Calculated properties

β-quartz SiO2 was studied in PBEsol, where its energy relative to the P1 phase equals -28.70 meV per atom.